Simulation summary

## Tl₂WO₄ (100) in #2
r2SCAN+rVV10 results
surface energy: 0.42 J/m2

## Pb₂Mn₂O₇ (110) in #227
r²SCAN results
surface energy: 0.77 J/m2

## ScVCo₂Bi₂ (100) in #122, spin-restricted
r²SCAN results
surface energy: 1.48 J/m2

## MgAl4As4Te in Cmc21, (150) surface
r2SCAN+rVV10 results
surface energy: 0.72 J/m2

## Zr2Ir in I4/mcm, (312) surface
r²SCAN results
surface energy: 1.94 J/m2

## AcIr₂Si₂ (013) in #14
r²SCAN results
surface energy: 1.52 J/m2

## LiAgHgSnS₄ (100) in #82
r²SCAN results
surface energy: 0.43 J/m2

## Sc₆Hf₂Zr (100) in #38
GGA-PBEsol results
surface energy: 1.52 J/m2

## Li₂CuVS₄ (102) in #121
r²SCAN results
surface energy: 0.33 J/m2

## Ir₂SnSb₄Te (100) in #58
r²SCAN results
surface energy: 0.97 J/m2

## NiPt₂ (0001) in #194
r²SCAN results
surface energy: 1.04 J/m2

## LuHf₂Pt₃Sn₂Bi (001) in #115
r²SCAN results
remark: may be polar
surface energy: 1.30 J/m2

## Bi₃GeVMoO₁₂ (103) in #43
r²SCAN results
surface energy: 0.38 J/m2

## Ni₅Pt₃ (011̄2) in #166
r²SCAN results
surface energy: 2.24 J/m2

## Y₂AuAlO₅ (21̄1̄1) in #157
r²SCAN results
surface energy: 1.22 J/m2

## BaW₃N₆ (101̄4) in #193
r2SCAN+rVV10 results
surface energy: 0.65 J/m2

## ZnBe₂O₃ (116) in #119
r²SCAN results
surface energy: 1.21 J/m2

## Nb₃O₄N₂ (001) in #140
r²SCAN results
remark: perhaps lowered by a distortion
surface energy: 2.03 J/m2

## SrPbTe₂ (011̄4) in #164
r2SCAN+rVV10 results
surface energy: 0.37 J/m2

## Ra₃SiO (121) in #62
r2SCAN+rVV10 results
surface energy: 0.54 J/m2

## W₇Mo (011̄5) in #166
r²SCAN results
surface energy: 3.81 J/m2

## Sc₂MoAl₃ (112̄3) in #166
r²SCAN results
surface energy: 1.74 J/m2

## Zr₂₄GeO₄₇ (011̄) in #1
r²SCAN results
surface energy: 1.29 J/m2

## Sc4Zr2Ti3Al19 in Pmmm, (001) surface
r²SCAN results
surface energy: 1.46 J/m2

## K₂CdO₂ (010) in #60
r2SCAN+rVV10 results
surface energy: 0.66 J/m2

## BiSe₂ (022̄1) in #164
r2SCAN+rVV10 results
surface energy: 0.22 J/m2

## Sc3Fe5Co in P-3m1, (11-20) surface
r²SCAN results
surface energy: 2.21 J/m2

## Y2Be2O5 in C2/c, (11-1) surface
r²SCAN results
surface energy: 1.40 J/m2

## Ta₃NbSi₂ (010) in #65
GGA-PBEsol results
surface energy: 3.04 J/m2

## Mg2Pd6B in Fm-3m, (100) surface
r²SCAN results
surface energy: 1.59 J/m2

## Rh₅Ge₃ (112̄3) in #166
r²SCAN results
surface energy: 1.77 J/m2

## Pb₂Bi₂Cu₂O₄TeSe (001) in #129
r2SCAN+rVV10 results
surface energy: 0.21 J/m2